{"compound": "LiCuCl2", "space_group": "P3m1", "method": "DFT (PBE)", "lowest optical phonon frequency at Γ (imaginary shown as negative) [1/cm]": 55.05, "mean electronic dielectric constant ε_∞": 3.432}
{"compound": "In2GaAlN4", "space_group": "Cm", "system": "(010) surface plane, slab thickness = 8.4 Å", "method": "HSE06@PBE", "E_vac − E_VBM [eV]": 6.20}
{"compound": "MgCuAs", "space_group": "P4/nmm", "system": "(001) surface plane, slab thickness = 18.7 Å", "method": "DFT (PBEsol)", "work function [eV]": 3.23}
{"compound": "Ge4CoSi11", "space_group": "Cm", "system": "dopants far apart", "method": "HSE03", "theoretical largest gap near E_F [eV]": 0.240, "theoretical highest occupied to lowest unoccupied eigenvalue gap [eV]": 0.240}
{"compound": "Zr2SSe2Te", "space_group": "Pm", "system": "two-dimensional crystal, 2-layer", "method": "PBE+D3(BJ)", "remark": "doubtful", "work function [eV]": 5.07}
{"compound": "AuGa", "space_group": "Pnma", "system": "(001) surface plane, slab thickness = 16.1 Å", "method": "PBE+D4", "remark": "doubtful: it includes the strain energy of another functional's geometry", "surface formation energy [J/m^2]": 1.29}
{"compound": "MgZn2O3", "space_group": "P63mc", "system": "substitutional iron impurity at the zinc site (site 1 of 2), 1/12 substitution", "method": "DFT (PBEsol)", "ΔE_sub [eV]": 1.50}
{"compound": "BSb", "system": "substitutional aluminum impurity at the boron site in a sheet, 1/16 substitution", "method": "HSEsol", "remark": "doubtful: the step to a band edge, which was taken from another method's bands, may not hold here", "conduction band minimum below the vacuum level [eV]": 3.95}
{"compound": "zinc-blende BeS", "space_group": "F-43m", "system": "(110) surface plane, slab thickness = 10.3 Å", "method": "r2SCAN meta-GGA", "theoretical E_g^dir [eV]": 3.985}
{"compound": "NbWSe4", "space_group": "P-6m2", "system": "neutral Nb vacancy, 24-atom cell", "method": "GFN1-xTB (tight binding)", "density of states within about 0.4 eV of the Fermi energy [states/eV per atom]": 0.581}
{"compound": "Na3In2CoO6", "space_group": "C2/m", "system": "(010) surface, 4.7 Å film", "method": "DFT-LDA", "remark": "doubtful: it includes the strain energy of another functional's geometry", "surface formation energy [J/m^2]": 1.51}
{"compound": "In5GaN6", "space_group": "P31m", "system": "(10-10) surface, 5.2 Å film", "method": "PET-OMAD-S (machine-learned potential)", "surface formation energy [J/m^2]": 1.51}
{"compound": "Mg2Pb", "system": "(110) slab, ~10 Å thick, outermost Pb replaced by Si", "method": "DFT (PBE)", "remark": "doubtful", "work function [eV]": 3.42}
{"compound": "TaRuNiAl", "space_group": "P4mm", "system": "(110) surface, 6.4 Å film", "method": "DFT (PBEsol)", "density of states within about 0.2 eV of the Fermi energy [states/eV per atom]": 0.845}
{"compound": "SnGeSi4", "space_group": "P3m1", "method": "DFT (PBE)", "theoretical largest gap near E_F [eV]": 0.208, "theoretical highest occupied to lowest unoccupied eigenvalue gap [eV]": 0.208}
{"compound": "Mg3ZnO4", "space_group": "R-3m", "system": "(11-20) surface plane, slab thickness = 7.5 Å", "method": "DFT (PBEsol)", "surface formation energy [J/m^2]": 2.13}
{"compound": "InGa4As5", "space_group": "Cm", "system": "neutral arsenic vacancy (site 2 of 5), calculated in a cell of 30 atoms", "method": "DFT (PBE)", "remark": "doubtful: the moment doesn't fit the electron count, so bands are partly filled on this k-mesh", "M_tot per cell [μB]": 0.778, "maximum site-projected spin moment [μB]": 0.052}
{"compound": "ZnSnO3", "space_group": "C2/m", "system": "(001) surface plane, slab thickness = 15.1 Å", "method": "SevenNet-l3i5 (machine-learned potential)", "surface formation energy [J/m^2]": 0.78}
{"compound": "α-Si3N4", "system": "substitutional sulfur impurity at the nitrogen site (site 3 of 4), 1/16 substitution", "method": "DFT (PBEsol)", "remark": "doubtful: it includes the strain energy of another functional's geometry", "ΔE_sub [eV]": 4.84}
{"compound": "InTe", "space_group": "I4/mcm", "system": "(101) surface plane, slab thickness = 10.8 Å", "method": "DFT (PBEsol)", "work function [eV]": 4.24}
{"compound": "Nb2CN", "space_group": "R-3m", "system": "(10-10) surface plane, slab thickness = 3.6 Å", "method": "SevenNet-0 (machine-learned potential)", "surface formation energy [J/m^2]": 1.77}
{"compound": "Ge3Si2C3", "space_group": "P3m1", "system": "neutral oxygen interstitial, calculated in a cell of 32 atoms", "method": "DFT (PBE)", "max. displacement of host atoms [Å]": 1.062}
{"compound": "ilmenite-type LiTaO3", "space_group": "R-3", "system": "(0001) surface plane, slab thickness = 19.3 Å", "method": "DFT (PBE)", "E_vac − E_VBM [eV]": 6.75}
{"compound": "HfTiSi2", "system": "(100) slab, ca. 7 Å thick, in the ordered crystal's own setting, outermost Ti sites occupied by Ta", "method": "revPBE", "density of states within about 0.2 eV of the Fermi energy [states/eV per atom]": 0.609}